## orthorhombic ordered Hf3Te1.5Se0.5 (space group Amm2)
SCAN+rVV10 results
volume: 24 Å³/atom

## orthorhombic ordered Ge0.75Si0.25 (space group Pmma), +3% biaxial (010) strain at constant perpendicular cell length
rVV10 results
energy relative to the unstrained cell: 17.39 meV/atom
mean in-plane stress, positive in tension: 3.908 GPa

## tetragonal CuNi4Al5 (space group P4/mmm)
PET-OMat-S (machine-learned potential) results
remark: without LO-TO splitting
highest zone-center phonon: 358 cm-1

## KSeO2F (space group P21/m), +1.6% uniaxial strain along [100]
GGA-PBEsol results
energy relative to the unstrained cell: 0.525 meV/atom
uniaxial stress, positive in tension: 0.556 GPa

## NbAuZn2 (space group Cmmm)
HSE results
computed band gap: 0.0 eV

## W5Mo4 (space group I4/mmm), at 10 GPa
r²SCAN results
change in volume: -3.083 %

## monoclinic In5GaAsPSb4 (space group Cm), +0.5% [100] uniaxial strain
PET-MAD-S 1.6 (machine-learned potential) results
lowest optical phonon at the zone centre (negative if imaginary): 37.24 cm⁻¹

## tetragonal Nb2Ni3RhAl6 (space group I4mm)
r²SCAN+rVV10 results
density of states within about 0.4 eV of the Fermi level: 0.453 states/eV per atom

## trigonal SnPtS2Te2 (space group P3m1)
r²SCAN+rVV10 results
remark: doubtful: it relaxed to a cell whose proportions differ from the given one's by over 8%
computed band gap: 0.0 eV

## La5Au (space group P4/mmm)
AM05 results
volume: 31 Å³/atom

## orthorhombic HfZrCo2Zn (space group Imm2)
r²SCAN results
density of states within about 0.2 eV of the Fermi level: 0.841 states/eV per atom

## rhombohedral ordered PbS0.2Se0.8 (space group R3m)
HSE results
computed smallest direct gap: 1.937 eV
hole mass (harmonic mean over directions): 0.578 m_e

## orthorhombic Ag2AsS3 (space group Imm2), -4.5% biaxial (100) strain at constant perpendicular cell length
r²SCAN results
energy relative to the unstrained cell: 32.73 meV/atom
mean in-plane stress, positive in tension: -5.678 GPa

## tetragonal MnInAl2 (space group I4/mmm)
HISS results
computed band gap: 0.0 eV

## monoclinic K3Ag2AuF6 (space group C2/m)
r²SCAN+D3(BJ)-ATM results
formation energy: -2.0 eV/atom

## rhombohedral ordered Ga0.25Al0.75N (space group R3m), ε_biax = -1% in the (0001) plane
CHGNet 0.3.0+D3(BJ) (machine-learned potential) results
energy relative to the unstrained cell: 2.526 meV/atom
mean in-plane stress, positive in tension: -4.054 GPa